## α-cristobalite SiO2(101) with 4.9 Cl per nm², O atom (in O3; bonded to O, and to Cl of the surface) of reacted O3 (turned into ClO3 (with Cl from the slab, on Si)), coverage 0.61 per nm²
r2SCAN on r2SCAN+rVV10 geometries results
remark: other products may be lower
net Bader charge of the oxygen atom in the ground state: -0.10 e

## HfZrO₄ (HZO) (No. 7), yttrium–nitrogen complex (YZr–NO), polar orthorhombic phase, alternating Hf/Zr (001) layers, charge state +2, O site coordinated by 2 Hf (2.04–2.13 Å) and 1 Zr (2.17 Å)
DFT-r2SCAN results
net Bader charge of one oxygen atom located 2.8 Å from the center of the defect, for the lower-valued of 2 kinds of site there: -1.35 e
Bader charge of one O atom 2.8 Å from the defect center (higher value of the 2 types at that distance): -0.91 e
⟨q_Bader⟩ over 2 O atoms at 2.9 Å from the defect centre: -1.33 e
QTAIM charge of a single O atom 3.2 Å away from the defect centre: -1.34 e
QTAIM charge of a single O atom 3.3 Å away from the defect centre: -1.31 e
QTAIM charge of a single O atom 3.6 Å away from the defect centre: -1.35 e

## Ru(0001) with one hcp-bound O atom per four top-layer Ru atoms (2×2 periodicity), O atom (bonded to C and Si, and to Ru of the surface; one of 2 alike) of intact adsorbed (3-aminopropyl)triethoxysilane, areal coverage of 0.57 per square nanometer
r2SCAN on r2SCAN+rVV10 geometries results
net Bader charge of the oxygen atom in the ground state: -1.37 e
Bader charge of O with the core hole (hole charge included): -0.81 e
number of electrons gained by the adsorbate on core-hole formation from Bader analysis, which overestimates the charge transfer: 0.32
spread of initial-state O 1s binding-energy shifts over like sites (maximum minus minimum): 0.23 eV

## bare monoclinic HfO2(001), surface O atom (bonded to Hf, and to O of the adsorbate; 0.1 Å below the adsorbate-free surface's top heavy atom) beside intact adsorbed RuO4, coverage 0.95 per nm²
r2SCAN on r2SCAN+rVV10 geometries results
remark: the surface is metastable, as it has a lower form; a bond of the surface opens
net Bader charge of the oxygen atom in the ground state: -0.60 e

## CuAl₂ (copper dialuminide) (No. 140), O-S interstitial pair, structure: θ phase, supercell: 96 sites, pair distance: 4.47 Å, shared host neighbours: none, O coordination: 4 Al, S coordination: 4 Al
DFT-r2SCAN results
remark: leaves out electrons at density maxima between the atoms
O Bader charge: -1.83 e
S Bader charge: -1.83 e

## clean GaN(101̄0) surface, O atom (bonded to O, and to N of the surface) of intact adsorbed O2, areal coverage of 1.01 per square nanometer
r2SCAN on r2SCAN+rVV10 geometries results
remark: less sure, as electrons probably drifted into a level that the hole pulls down
Bader charge of O with the core hole (hole charge included): -0.13 e
number of electrons gained by the adsorbate on core-hole formation from Bader analysis, which overestimates the charge transfer: 0.57

## AlN(0001) with its top Al layer fully capped by OH and H₂O in a 3:1 ratio, surface O atom (bonded to 2 H and Al; donating 2 H bonds to O; level with the adsorbate-free surface's top heavy atom; O-Al 1.82 Å) beside reacted acetic acid (split into C2H3O2 (on Al) and H (on O)), areal coverage of 1.00 per square nanometer
r2SCAN on r2SCAN+rVV10 geometries results
remark: the slab has an unscreened polarization field; the surface is metastable, as it has a lower form; other products may be lower
net Bader charge of the oxygen atom in the ground state: -1.47 e
Bader charge of O with the core hole (hole charge included): -0.88 e

## (110) surface of GaAs with one OH group bound to each outermost gallium atom and one hydrogen atom to each outermost arsenic atom, surface O atom (bonded to Ga, and to W of the adsorbate; 0.1 Å below the adsorbate-free surface's top heavy atom) beside the adsorbed product of the step O-H* + WF6 → O-WF5* + HF, areal coverage of 0.74 per square nanometer
r2SCAN on r2SCAN+rVV10 geometries results
remark: the surface is metastable, as it has a lower form; the product may have lower forms
net Bader charge of the oxygen atom in the ground state: -1.07 e

## TiN(111)–monoclinic HfO₂(001)–TiN(111) sandwich structure, O atom (bonded to 2 Hf at 2.15 to 2.17 Å and 3 Ti at 2.15 to 2.42 Å; 3.1 Å from the defect's centre; 1.4 Å outside the electrode's outer plane) at interstitial N (1.4 Å outside the electrode's outer plane) in a stack
DFT-r2SCAN results
remark: one small model of the interface
ground-state net Bader charge on the oxygen atom: -1.48 e

## hydroxylated h-La₂O₃(0001) with 10.0 OH nm⁻², surface O atom (bonded to H and 2 La; 0.2 Å above the adsorbate-free surface's top heavy atom) beside reacted XeF2 (split into Xe (with no bond to the surface) and 2 × F (on La)), areal coverage of 0.83 per square nanometer
r2SCAN on r2SCAN+rVV10 geometries results
remark: one of several forms of this termination; the surface is metastable, as it has a lower form; other products may be lower; a little less sure, as it converged slowly
Bader charge of O with the core hole (hole charge included): -0.82 e

## α-quartz germania (No. 152), hydrogen–vacancy complex (Hᵢ–V_{Ge}), charge -3, atom: O with 1 Ge at 1.69 Å, 1.5 Å from the defect
DFT-r2SCAN results
net Bader charge on O in the ground state: -1.22 e
change in O Bader charge relative to the perfect crystal: 0.04 e

## amorphous Al2O3 with 7.2 OH per nm², O atom (bonded to C and Hf; O-C 1.42 Å, O-Hf 1.94 Å) of intact adsorbed Hf(OtBu)4, coverage 0.45 per nm²
r2SCAN on r2SCAN+rVV10 geometries results
remark: one small patch, and a learned potential made the glass; the surface is metastable, as it has a lower form; partly dissociated, with a bond stretched by over 18%; a bond of the surface opens
net Bader charge of the oxygen atom in the ground state: -1.22 e
Bader charge of O with the core hole (hole charge included): -0.72 e
number of electrons gained by the adsorbate on core-hole formation from Bader analysis, which overestimates the charge transfer: 0.10

## rhombohedral LAO (No. 167), zinc incorporated on the aluminum sublattice (ZnAl), in the q = -1 charge state
DFT-r2SCAN results
⟨q_Bader⟩ over 6 O atoms at 2.0 Å from the defect centre: -1.47 e
⟨q_Bader⟩ over 2 La atoms at 3.2 Å from the defect centre: 2.15 e
⟨q_Bader⟩ over 6 La atoms at 3.3 Å from the defect centre: 2.15 e
⟨q_Bader⟩ over 2 Al atoms at 3.8 Å from the defect centre: 2.52 e

## zincblende aluminum arsenide, vacancy–oxygen complex (VAl–OAs), charge -2, atom: O with 3 Al at 1.91 Å, part of the defect
DFT-r2SCAN results
net Bader charge on O in the ground state: -1.72 e

## an extra O atom in amorphous W64B20N16, in one cell, at the highest saddle of the easiest endless path, with nearby atoms W 1.97, W 2.03, W 2.18 Å away
DFT-r2SCAN results
remark: a learned potential made the glass
net Bader charge of the oxygen atom: -1.16 e
rough estimate of the partial volume of oxygen: 8.5 Å³
maximum host-atom displacement d_max (found for tungsten): 0.60 Å

## tetragonal SrTiO3 (I4/mcm), Pt on Ti's site, charge 0
DFT-r2SCAN results
⟨q_Bader⟩ over 6 O atoms at 2.0 Å from the defect centre: -1.18 e
⟨q_Bader⟩ over 8 Sr atoms at 3.4 Å from the defect centre: 1.63 e
QTAIM charge of a single Ti atom 3.9 Å away from the defect centre: 2.29 e